{"formula": "MgTl2SeSTe2", "sg": "P1", "xc": "DFT (PBEsol)", "bulk modulus [GPa]": 25}
{"formula": "β-AlPt", "xc": "DFT-LDA", "bulk modulus [GPa]": 212}
{"formula": "monoclinic Ni2Ge3O8", "sg": "C2/m", "xc": "PET-OMat-S (machine-learned potential)", "bulk modulus [GPa]": 147}
{"formula": "TiTa3Nb2C6", "sg": "P3m1", "xc": "MACE-MPA-0 (machine-learned potential)", "bulk modulus [GPa]": 339}